Simulation summary

low-density amorphous InGaZnO4 (5.53 g/cm³), O atom (bonded to 2 In and 1 Ga; 2.61 Å from the defect) at interstitial H (charge -1; as a hydroxyl; nearest metals In at 2.5 Å, Ga at 2.5 Å, Ga at 2.6 Å, Zn at 2.6 Å and In at 3.1 Å)
functional: r2SCAN
remark: not checked against measurements; a learned potential made the glass; metals trap two of the electrons, and in HSE06 such forms are almost never as stable as charge +1; includes a lasting rearrangement of the glass; without the cell's charged background, about 0.2 eV higher per unit of positive charge; with the core hole its sign may differ
ΔEB(O 1s, initial state) with respect to the pristine-film O average: -0.24 eV
defect-induced initial-state shift in the O 1s binding energy of the same atom: -0.34 eV